DFT results

tetragonal LuAuAg (I4mm, tetragonal) by PBEsol => enthalpy of formation -0.63 eV/atom
tetragonal AlGeTaO6 (P4_2nm, tetragonal) by PBEsol => elastic Debye temperature θ_D 663.8 K
orthorhombic ZnWSe4 (Pnc2, orthorhombic) by PBEsol => V/N 20.9 Å³/atom
VPt4Se8Te2 (P3m1) by PBEsol+DMFT => calculated E_gap 0.00 eV
wurtzite magnesium sulphide by evGW@r2SCAN => calculated direct gap E_g,dir 6.052 eV
orthorhombic TaNb2N3 (Immm, orthorhombic), at 6 GPa by WC => calculated E_gap 0.00 eV
tetragonal LiCa2CuO4 (P4/mmm, tetragonal) by PBEsol => K_0 114 GPa
Tl2TaSBr5 (I4mm) by PET-OMAD-S (machine-learned potential) (remark: without LO-TO splitting) => highest phonon wavenumber at q = 0 (without LO–TO splitting) 455 cm-1
orthorhombic Nb2InSn3 (Fdd2, orthorhombic) by HSE06 => enthalpy of formation -0.13 eV/atom
tetragonal Y2PdMn3In4 (P-4m2, tetragonal) by PBEsol => net spin moment 1.05 μB per atom
orthorhombic Mg2PN3 (Cmc2_1, orthorhombic), +2.4% biaxial strain in the (100) plane, other dimensions held by mBEEF => harmonic mean of the directional hole effective masses 1.226 m₀
tetragonal LiMnBi (P4/nmm, tetragonal) by r2SCAN (remark: not the ground state) => K_0 33 GPa
monoclinic gallia (C2/m, monoclinic) by PBEsol => electron band mass 0.24 m₀ [experimental value: Ga2O3 (β, C2/m): electron mass 0.28 m_e (single crystal, approximate)]
trigonal GaBN2 (P3m1, trigonal), -1% biaxial strain in the (0001) plane by PBEsol => electron band mass 0.39 m₀
orthorhombic AtBr2Cl (Cmc2_1, orthorhombic) by optB86b-vdW => electron band mass 0.83 m₀
chalcopyrite-type CuPN2, -2.4% biaxial strain in the (001) plane by r2SCAN => calculated E_gap 2.28 eV